First-principles data

Al₆AsP₄Sb (No. 21) | HSE06 hybrid DFT (remark: doubtful) | me* 0.31 m₀
Hf3Br2Cl4 (P3m1), -0.75% biaxial strain in the (0001) plane | r²SCAN+D3(BJ) | me* 0.58 m₀
AuF₆GaNa₂ (No. 12), fixed Ag₂AuGaF₆ cell | HSE06 hybrid DFT | me* 0.77 m₀
C₂₀H₁₈ (No. 5), (001)-plane biaxial strain: +3.6%, cell clamped out of plane | rVV10 (remark: doubtful) | me* 4.18 m₀
PtS₈SnTi₂ (No. 156) | r²SCAN+rVV10 | me* 0.92 m₀
Bi₂O₆PdSr (No. 146) | rSCAN | me* 1.21 m₀
AgBa₂GaO₄ (No. 123) | mBJ | me* 0.37 m₀
C₅H₃I₂N (No. 42), at 2 GPa | rVV10 | me* 0.77 m₀
Al₂As₃Ga (No. 156), fixed GaAl₂P₃ cell | GLLB-SC | me* 0.31 m₀
C₁₂H₄F₄Cl₂O₂ (No. 2) | DFT-LDA (remark: doubtful) | me* 2.59 m₀
CdKO₂Rb (No. 107), ε_biax = +1.5% in the (001) plane | DFT (PBEsol) | me* 0.65 m₀
C₆H₆IP (No. 11) | rVV10 | me* 1.21 m₀